Calculated properties

hydroxylated α-Al<sub>2</sub>O<sub>3</sub>(0001) termination with 15.3 μ-OH/nm², O atom (in CH3O3S, which has no bond to the surface; bonded to S; accepting 2 H bonds from O) of reacted MeSO3H (split into CH3O3S (with no bond to the surface) and H (on O)), adsorption density 0.73 nm⁻² by PBEsol ΔSCF on r2SCAN+rVV10 geometries (remark: its lab check passed, but had no case like this; other products may be lower) -> BE(O 1s) relative to E<sub>vac</sub> of the surface prior to adsorption (single-line experimental calibration) 536.19 eV, O 1s core-level shift with respect to the substrate line 1.85 eV
an O vacancy with added H near the interface of amorphous HfO2 on amorphous InGa3Zn2O8, 0.7 Å into the amorphous InGa3Zn2O8 from interface 2 by HSE06 hybrid DFT (remark: one site in one model; a lower structure may be missing; the passivant doesn't stay bonded at the defect; a nearby site is lower; a lower state of another sort isn't counted; includes a wider rearrangement of the stack; its depth differs with its charge; not checked against measurements) -> binding energy (positive if bound) relative to interstitial H 4.9 Å into the amorphous InGa<sub>3</sub>Zn<sub>2</sub>O<sub>8</sub>, Fermi level at the VBM of amorphous InGa<sub>3</sub>Zn<sub>2</sub>O<sub>8</sub> -0.64 eV, hydrogen binding energy with respect to interstitial H 4.9 Å into amorphous InGa<sub>3</sub>Zn<sub>2</sub>O<sub>8</sub> (positive = bound), Fermi level in the middle of the amorphous InGa<sub>3</sub>Zn<sub>2</sub>O<sub>8</sub> band gap -0.64 eV, H dissociation energy to interstitial H 4.9 Å into a-InGa<sub>3</sub>Zn<sub>2</sub>O<sub>8</sub>, E<sub>F</sub> at the CBM of a-InGa<sub>3</sub>Zn<sub>2</sub>O<sub>8</sub> -0.64 eV
perovskite SrTiO3 with 1 Zn for Ti and 2 Ta for Ti in 4 formula units, lowest arrangement found, stress-free, space group P-1, pseudocubic axes a ≤ b ≤ c, single domain at 0 K and fixed strain by DFT-LDA (remark: the same calculation in r2SCAN+rVV10 missed its lab check; functionals disagree over twofold along one direction; functionals disagree on whether it's polar; omits the quantum motion that keeps real SrTiO3 non-polar) -> smallest principal component of the static permittivity tensor 113, second-largest principal static dielectric constant 123, maximum principal static relative permittivity 208
gas-phase electron-impact dissociative ionization e + ZrCl<sub>3</sub>I → ZrCl<sub>3</sub>⁺ + I + 2e by r2SCAN-D4//ωB97X-D3(BJ) (remark: not checked against measurements) -> thermodynamic threshold (T = 0 K) 11.21 eV
bixbyite indium(III) oxide, O interstitial, charge +1, spin 1/2, about C1 symmetry, nucleus: In with 6 O at 2.16 to 2.23 Å, 4.69 Å from the atom with the most spin by HSE06 hybrid DFT -> indium-115 quadrupole coupling constant eQV_zz/h 149 MHz, quadrupole asymmetry parameter 0.30, spin density integrated over the atom's Voronoi cell 0.000 electrons
amorphous In-Ga-Zn oxide (In:Ga:Zn = 1:2:1), O atom (bonded to 1 Ga and 2 Zn; 3.43 Å from the defect) at an O vacancy (charge 0; the missing O was bonded to 1 Ga and 3 Zn; nearest metals Zn at 1.5 Å, Zn at 1.6 Å, Zn at 1.6 Å, Ga at 2.7 Å and In at 3.5 Å) by r2SCAN meta-GGA (remark: such values missed their lab check; a learned potential made the glass) -> ¹⁷O quadrupole coupling C_Q (eQV_zz/h) 3.44 MHz, η (EFG) 0.74
reaction Ir(EtCp)(cod)* → Ir(cod)* + (EtCp)* on Ir(111) precovered with 5.0 O per nm², 1.61 nm² cell, cod: 1,5-cyclooctadiene by rev-vdW-DF2 (remark: this method missed its lab check on clean surfaces' barriers; the saddle is mainly another motion than the bond's breaking) -> E<sub>a</sub> from the adsorbed reactant 1.10 eV
monoclinic (P21/c) ZrO2 with Sn on 25% of the cation sites, stress-free, one quasi-random Zr24Sn8O64 cell by DFT-LDA (remark: not checked against measurements) -> ⟨ε<sub>∞</sub>⟩ 5.17
adsorbed HI on alpha-quartz SiO<sub>2</sub>(0001), 9.7 geminal SiOH/nm², molecular adsorbate, areal density 0.70 nm⁻² by r2SCAN+rVV10 -> deformation energy of the surface 0.02 eV, adsorbate contribution to the deformation energy 0.00 eV, interaction term of the adsorption energy, with adsorbate and surface in their deformed geometries -0.27 eV, adsorption energy contribution from nonlocal vdW correlation -0.14 eV, ΔE<sub>ZPE</sub> on adsorption 0.03 eV, highest harmonic vibrational frequency of the adsorbate 2250 1/cm
polar orthorhombic (Pca21) Hf0.5Zr0.5O2 with Y on 6.25% of the cation sites, Ti on 3.12% of the cation sites and compensating vacancies on 1.56% of the O sites, stress-free, one quasi-random Zr15Hf14Y2TiO63 cell by r2SCAN+rVV10 -> mean Born dynamical charge of Y 4.02 e, mean Born dynamical charge of Hf 5.22 e, mean Born dynamical charge of Zr 5.32 e, mean Born dynamical charge of Ti 4.86 e, mean Born dynamical charge of O -2.63 e
nonpolar o-phase (Pbcn) Hf<sub>0.5</sub>Zr<sub>0.5</sub>O<sub>2</sub> (111) film with 5 layers of metal ions and vacuum on both sides, clean film at a biaxial strain of +1.5%, Hf planes alternating with Zr planes, indexed to a 4.9 × 5.7 × 5.2 Å bulk cell by r2SCAN+rVV10 (remark: not checked against measurements) -> in-plane stress along the 7.29 Å cell edge in the bulk crystal at the same strain (tensile positive) 5.10 GPa, in-plane stress perpendicular to the 7.29 Å cell edge in the bulk crystal at the same strain (tensile positive) 3.96 GPa, magnitude of the in-plane shearing stress parallel to the cell's 7.29 Å side in a bulk crystal under identical strain 0.68 GPa, diagonal component of the surface stress tensor along the 7.29 Å cell edge (tension positive) 1.15 N/m, surface stress τ transverse to the 7.29 Å unit-cell edge (τ > 0 tensile) 1.11 N/m, absolute shear surface stress along the 7.29 Å lattice vector 0.54 N/m
Ti at the Σ5 (210)[001] symmetric tilt grain boundary in fcc Rh, replacing Rh, 3.1 solute atoms per nm² by r2SCAN meta-GGA -> minimum Ti-Rh internuclear distance 2.55 Å, Bader charge on the titanium solute 1.55 e, extra boundary-normal displacement of the grains compared with the clean boundary (positive = expansion) 0.01 Å